Simulation summary

Q: What does DFT-r2SCAN give for intermetallic ScGa2 (P6/mmm, No. 191) (remark: without LO-TO splitting)?
A: The maximum zone-center phonon frequency (no LO-TO splitting) is 248 cm^-1.

Q: What does DFT-PBEsol give for Ga6PAs5 (C222) (remark: without LO-TO splitting)?
A: The maximum zone-center phonon frequency (no LO-TO splitting) is 345 cm^-1.

Task: estimate the PET-OMat-S (machine-learned potential) result for the zirconium palladium arsenide ZrPd5As (P4/mmm, No. 123) (remark: without LO-TO splitting).
Answer: maximum zone-center phonon frequency (no LO-TO splitting) 215 cm^-1

Task: estimate the DFT-r2SCAN result for HfNbCN (R3m, No. 160) (remark: without LO-TO splitting).
Answer: maximum zone-center phonon frequency (no LO-TO splitting) 646 cm^-1

Q: What does PET-OMat-S (machine-learned potential) give for ZrHf3Ge4Sb4 (I4mm, No. 107) (remark: without LO-TO splitting)?
A: The maximum zone-center phonon frequency (no LO-TO splitting) is 208 cm^-1.

Q: What does DFT-HSE06 give for Ti3Sn (Pm-3m) (-0.8% biaxial strain in the (001) plane) (remark: without LO-TO splitting)?
A: The maximum zone-center phonon frequency (no LO-TO splitting) is 265 cm^-1.

Q: What does DFT-r2SCAN give for L12 Rh3Ta (-3.6% uniaxial strain along [110], other dimensions held) (remark: without LO-TO splitting)?
A: The maximum zone-center phonon frequency (no LO-TO splitting) is 274 cm^-1.

Q: What does SevenNet-l3i5 (machine-learned potential) give for the tin iron germanide SnFe3Ge2 (P6/mmm, No. 191) (remark: without LO-TO splitting)?
A: The maximum zone-center phonon frequency (no LO-TO splitting) is 278 cm^-1.

Q: What does DFT-PBEsol give for SrPtSi2 (R-3m) (remark: without LO-TO splitting)?
A: The maximum zone-center phonon frequency (no LO-TO splitting) is 302 cm^-1.

Q: What does DFT-r2SCAN give for Ir4In4AlB (C2/m) (remark: without LO-TO splitting)?
A: The maximum zone-center phonon frequency (no LO-TO splitting) is 660 cm^-1.

Task: estimate the DFT-PBEsol result for Nb3Ru (Fm-3m) (remark: without LO-TO splitting).
Answer: maximum zone-center phonon frequency (no LO-TO splitting) 235 cm^-1

Q: What does MACE-MPA-0 (machine-learned potential) give for Ga3NPSb (P3m1) (at 2 GPa) (remark: without LO-TO splitting)?
A: The maximum zone-center phonon frequency (no LO-TO splitting) is 460 cm^-1.

Task: estimate the DFT-PBEsol result for the strontium silver palladium silicide SrAgPdSi2 (I-4m2, No. 119) (remark: without LO-TO splitting).
Answer: maximum zone-center phonon frequency (no LO-TO splitting) 361 cm^-1

Q: What does DFT-r2SCAN give for LuCoSi (P4/nmm) (remark: without LO-TO splitting)?
A: The maximum zone-center phonon frequency (no LO-TO splitting) is 374 cm^-1.

Q: What does SevenNet-l3i5 (machine-learned potential) give for Li2YRhO4 (P2/m) (on the lattice of Li2ScRhO4) (remark: without LO-TO splitting)?
A: The maximum zone-center phonon frequency (no LO-TO splitting) is 573 cm^-1.

Q: What does SevenNet-l3i5 (machine-learned potential) give for the calcium palladium platinum nitride Ca2PdPtN2 (Pmmm, No. 47) (remark: without LO-TO splitting)?
A: The maximum zone-center phonon frequency (no LO-TO splitting) is 858 cm^-1.

Task: estimate the DFT-r2SCAN result for Rh2Mn2YLaP4 (C222, No. 21) (remark: without LO-TO splitting).
Answer: maximum zone-center phonon frequency (no LO-TO splitting) 432 cm^-1

Task: estimate the PET-OMat-S (machine-learned potential) result for the copper indium gallium sulfide Cu2InGaS4 (I-4, No. 82) (+1.8% shear strain between [001] and [110]) (remark: without LO-TO splitting).
Answer: maximum zone-center phonon frequency (no LO-TO splitting) 323 cm^-1

Q: What does DFT-r2SCAN give for the potassium gold bromide KAuBr2 (P63/mmc, No. 194) (on the lattice of KAuCl2) (remark: without LO-TO splitting)?
A: The maximum zone-center phonon frequency (no LO-TO splitting) is 276 cm^-1.

Task: estimate the PET-OMat-S (machine-learned potential) result for In2Ga2N3As (Pmm2) (remark: without LO-TO splitting).
Answer: maximum zone-center phonon frequency (no LO-TO splitting) 532 cm^-1

Task: estimate the r2SCAN+D3(BJ) result for Bi3SbS3Te3 (Pm, No. 6) (-2.4% uniaxial strain along [010]) (remark: without LO-TO splitting).
Answer: maximum zone-center phonon frequency (no LO-TO splitting) 241 cm^-1

Q: What does DFT-r2SCAN give for intermetallic VW (Fd-3m, No. 227) (+1.5% biaxial strain in the (111) plane, other dimensions held) (remark: without LO-TO splitting)?
A: The maximum zone-center phonon frequency (no LO-TO splitting) is 280 cm^-1.

Q: What does DFT-HSE06 give for the indium bismuth sulfide In2BiS (R-3m, No. 166) (remark: doubtful: it relaxed to a cell whose proportions differ from the given one's by over 8%; without LO-TO splitting)?
A: The maximum zone-center phonon frequency (no LO-TO splitting) is 116 cm^-1.

Task: estimate the DFT-HSE06 result for the hafnium titanium oxide HfTiO4 (I41md, No. 109) (+2.4% uniaxial strain along [001]) (remark: without LO-TO splitting).
Answer: maximum zone-center phonon frequency (no LO-TO splitting) 819 cm^-1

Task: estimate the DFT-r2SCAN result for the gallium aluminum nitride GaAl3N4 (R3m, No. 160) (on the lattice of InAl3N4) (remark: without LO-TO splitting).
Answer: maximum zone-center phonon frequency (no LO-TO splitting) 758 cm^-1

Q: What does DFT-PBEsol give for Sb2S3 (Fdd2, No. 43) (remark: without LO-TO splitting)?
A: The maximum zone-center phonon frequency (no LO-TO splitting) is 296 cm^-1.

Task: estimate the SevenNet-0 (machine-learned potential) result for B20 AlPt (+2.25% shear strain between [110] and [001]) (remark: without LO-TO splitting).
Answer: maximum zone-center phonon frequency (no LO-TO splitting) 303 cm^-1

Q: What does GAM give for intermetallic TaPt2 (I4/mmm, No. 139) (remark: without LO-TO splitting)?
A: The maximum zone-center phonon frequency (no LO-TO splitting) is 175 cm^-1.

Task: estimate the r2SCAN+rVV10 result for GeSc2S4 (R3m, No. 160) (remark: without LO-TO splitting).
Answer: maximum zone-center phonon frequency (no LO-TO splitting) 375 cm^-1

Task: estimate the DFT-r2SCAN result for Zr2CrN (R-3m) (remark: without LO-TO splitting).
Answer: maximum zone-center phonon frequency (no LO-TO splitting) 490 cm^-1

Task: estimate the DFT-r2SCAN result for the lead sulfide Pb6S5 (C2/m, No. 12) (remark: without LO-TO splitting).
Answer: maximum zone-center phonon frequency (no LO-TO splitting) 227 cm^-1

Task: estimate the DFT-PBEsol result for Si4GeSn3 (R3m, No. 160) (-2% biaxial strain in the (0001) plane) (remark: without LO-TO splitting).
Answer: maximum zone-center phonon frequency (no LO-TO splitting) 441 cm^-1